First-principles data

PET-OMat-S (machine-learned potential) predicts that WTaMoNi5 [Cm] has a Hill-averaged shear modulus G<sub>H</sub> of 36.30 GPa, a modulus of elasticity (Hill average) of 103.3 GPa, a ν<sub>VRH</sub> of 0.423, an aggregate compressional wave velocity V<sub>P</sub> of 4.742 km/s, a S-wave velocity of the polycrystalline material of 1.728 km/s and a Debye temperature (elastic) of 249.2 K.

PET-MAD-S 1.6 (machine-learned potential) gives K2PbSnGeTe4 [Cm] a Hill-averaged shear modulus G<sub>H</sub> of 10.76 GPa, a modulus of elasticity (Hill average) of 27.35 GPa, a ν<sub>VRH</sub> of 0.271, an aggregate compressional wave velocity V<sub>P</sub> of 2.565 km/s, a S-wave velocity of the polycrystalline material of 1.438 km/s and a Debye temperature (elastic) of 145.7 K.

PET-OMat-S (machine-learned potential) predicts that Fe<sub>2</sub>Ru<sub>9</sub>Cu [P4/mmm, #123] has a Hill-averaged shear modulus G<sub>H</sub> of 137.3 GPa, a modulus of elasticity (Hill average) of 345.2 GPa, an elastic stiffness constant C<sub>11</sub> of 361.9 GPa, an elastic stiffness constant C<sub>12</sub> of 171.5 GPa, an elastic stiffness constant C<sub>13</sub> of 173.5 GPa and an elastic stiffness constant C<sub>33</sub> of 370.9 GPa.

PET-OMat-S (machine-learned potential) gives Mn<sub>2</sub>PtCu<sub>8</sub> [C2/m, #12] (remark: not the ground state) a Hill-averaged shear modulus G<sub>H</sub> of 48.73 GPa, a modulus of elasticity (Hill average) of 130.5 GPa, a ν<sub>VRH</sub> of 0.339, an aggregate compressional wave velocity V<sub>P</sub> of 4.536 km/s, a S-wave velocity of the polycrystalline material of 2.241 km/s and a Debye temperature (elastic) of 321.4 K.

SevenNet-0 (machine-learned potential) gives TaAu<sub>3</sub> [Pmmn, #59] a Hill-averaged shear modulus G<sub>H</sub> of 15.74 GPa, a modulus of elasticity (Hill average) of 45.88 GPa, a ν<sub>VRH</sub> of 0.457, an aggregate compressional wave velocity V<sub>P</sub> of 3.313 km/s, a S-wave velocity of the polycrystalline material of 0.933 km/s and a Debye temperature (elastic) of 121.5 K.

PET-OMAD-S (machine-learned potential) gives Mg<sub>2</sub>Hg<sub>3</sub>S<sub>5</sub> [I-4m2, #119] a Hill-averaged shear modulus G<sub>H</sub> of 15.67 GPa, a modulus of elasticity (Hill average) of 43.07 GPa, an elastic stiffness constant C<sub>11</sub> of 85.12 GPa, an elastic stiffness constant C<sub>12</sub> of 38.04 GPa, an elastic stiffness constant C<sub>13</sub> of 51.29 GPa and an elastic stiffness constant C<sub>33</sub> of 63.89 GPa.

PET-OMat-S (machine-learned potential) gives TiRuNi2Ge2 [P4mm] a Hill-averaged shear modulus G<sub>H</sub> of 37.29 GPa, a modulus of elasticity (Hill average) of 104.4 GPa, an elastic stiffness constant C<sub>11</sub> of 187.6 GPa, an elastic stiffness constant C<sub>12</sub> of 173.4 GPa, an elastic stiffness constant C<sub>13</sub> of 144.5 GPa and an elastic stiffness constant C<sub>33</sub> of 276.4 GPa.

vdW-DF2 gives PtCuO<sub>2</sub> [P2/m, #10] a Hill-averaged shear modulus G<sub>H</sub> of 36.81 GPa, a modulus of elasticity (Hill average) of 100.4 GPa, a ν<sub>VRH</sub> of 0.364, an aggregate compressional wave velocity V<sub>P</sub> of 4.355 km/s, a S-wave velocity of the polycrystalline material of 2.016 km/s and a Debye temperature (elastic) of 285.2 K.